DFT results

Within PBEsol, Si3CGe2 [Cm] ((010) in-plane biaxial strain of +2%) is found to have a density of states N(E) averaged over approximately EF ± 0.4 eV of 0.174 states/eV per atom and an average in-plane stress (tensile positive) of 3.749 GPa.

ZrScPb2 [Pmmm] was studied in LDA, where its density of states N(E) averaged over approximately EF ± 0.4 eV equals 0.763 states/eV per atom.

ScCd2 [I41/amd] (on the lattice of ScZn2) was studied in revPBE, where its density of states N(E) averaged over approximately EF ± 0.4 eV equals 0.688 states/eV per atom.

aurostibite (gold diantimonide) was studied in vdW-DF2, where its density of states N(E) averaged over approximately EF ± 0.4 eV equals 0.522 states/eV per atom.

WHf3O8 [Cmmm] was studied in r2SCAN (remark: doubtful: the average over energy may be far from the value at the Fermi level itself, and can even change the other way), where its density of states N(E) averaged over approximately EF ± 0.4 eV equals 0.503 states/eV per atom.

Within LDA, ZrTi2N3 [C2/m] is found to have a density of states N(E) averaged over approximately EF ± 0.4 eV of 0.395 states/eV per atom.

Within PBE, GaAl5PAs5 [P3m1] ((0001) in-plane biaxial strain of -0.75%) is found to have a density of states N(E) averaged over approximately EF ± 0.4 eV of 0.282 states/eV per atom, an energy relative to the unstrained structure of 1.102 meV per atom and an average in-plane stress (tensile positive) of -1.165 GPa.

Within WC, CoPt4Ni3Si8 [Pm] (uniaxially strained by +2.4% along [001]) is found to have a density of states N(E) averaged over approximately EF ± 0.4 eV of 0.293 states/eV per atom.

Within r²SCAN+D3(BJ), Mo3ReS8 [P-6m2] is found to have a density of states N(E) averaged over approximately EF ± 0.4 eV of 0.257 states/eV per atom.

Within RPBE, Ag3Cu9Sn4 [Pm] (remark: doubtful) is found to have a density of states N(E) averaged over approximately EF ± 0.4 eV of 0.259 states/eV per atom.

Hf2Ti3VN6 [Cm] (uniaxially strained by +1.5% along [001]) was studied in r2SCAN, where its density of states N(E) averaged over approximately EF ± 0.4 eV equals 0.389 states/eV per atom, its energy relative to the unstrained structure equals 3.011 meV per atom and its uniaxial stress (tension positive) equals 6.305 GPa.

Within PBE, La2MgIn9 [P-3m1] ((0001) in-plane biaxial strain of -1.5%) is found to have a density of states N(E) averaged over approximately EF ± 0.4 eV of 0.481 states/eV per atom, an energy relative to the unstrained structure of 4.209 meV per atom and an average in-plane stress (tensile positive) of -1.739 GPa.

Hf3Ta2Se8Te2 [P3m1] (pressure: 1 GPa) was studied in PBE+D3(BJ), where its density of states N(E) averaged over approximately EF ± 0.4 eV equals 0.385 states/eV per atom.

Ta3NbS10 [P4mm] (pressure: 2 GPa) was studied in PBEsol, where its density of states N(E) averaged over approximately EF ± 0.4 eV equals 0.438 states/eV per atom.

Within PBEsol, Ca2Ni6P5 [I4/mmm] (pressure: 4 GPa) is found to have a density of states N(E) averaged over approximately EF ± 0.4 eV of 0.531 states/eV per atom.

WTiO4 [P21/c] (uniaxially strained by +1% along [100]) was studied in PBE, where its density of states N(E) averaged over approximately EF ± 0.4 eV equals 0.555 states/eV per atom, its energy relative to the unstrained structure equals 0.432 meV per atom and its uniaxial stress (tension positive) equals 1.686 GPa.

Within WC, SbB2N3 [P3m1] is found to have a density of states N(E) averaged over approximately EF ± 0.4 eV of 0.104 states/eV per atom.

Within PBE, Co3Ni5B4 [Amm2] is found to have a density of states N(E) averaged over approximately EF ± 0.4 eV of 0.910 states/eV per atom, a spin polarization P close to the Fermi level of -21.23 % and a highest spin magnetic moment among all atomic sites of 0.632 μB.

Co3N4 [Fd-3m] was studied in LDA, where its density of states N(E) averaged over approximately EF ± 0.4 eV equals 0.772 states/eV per atom, its modulus of rigidity (Hill average) equals 72.86 GPa, its VRH-averaged elastic modulus E equals 203.6 GPa, its c11 equals 414.2 GPa, its c12 equals 288.0 GPa and its c44 equals 80.21 GPa.

Within PBE+D3(BJ), BiVN2Br2 [Amm2] (remark: doubtful) is found to have a density of states N(E) averaged over approximately EF ± 0.4 eV of 0.689 states/eV per atom.

GaAl2As3 [P-3m1] was studied in LDA, where its density of states N(E) averaged over approximately EF ± 0.4 eV equals 0.437 states/eV per atom.

Within LDA, Fe2PtPdNi8 [Pm] is found to have a density of states N(E) averaged over approximately EF ± 0.4 eV of 1.129 states/eV per atom, a spin polarization P close to the Fermi level of -52.28 % and a highest spin magnetic moment among all atomic sites of 2.856 μB.

Within r2SCAN, TaNbN2 [Cm] ((010) in-plane biaxial strain of -2%) is found to have a density of states N(E) averaged over approximately EF ± 0.4 eV of 0.474 states/eV per atom, an energy relative to the unstrained structure of 9.482 meV per atom and an average in-plane stress (tensile positive) of -5.389 GPa.

NbSiC2 [P3m1] was studied in r2SCAN, where its density of states N(E) averaged over approximately EF ± 0.4 eV equals 0.337 states/eV per atom.